Calculated properties

[r²SCAN] YMn3O6 (C2/m, No. 12): largest atomic magnetic moment = 3.24 μB, net magnetization = 0.00 T, energy of the lowest non-ferromagnetic order relative to the ferromagnetic state = -68 meV per magnetic atom